hexagonal Ni3C (nickel carbide) in P6_322, #182, Cu_Ni center, 1 out of 18
functional: DFT (PBEsol)
N(E) within ~0.4 eV of EF: 0.641 states/eV per atom

cubic Zr4Ru7Ge6 in Im-3m, #229
functional: DFT (PBEsol)
N(E) within ~0.4 eV of EF: 0.590 states/eV per atom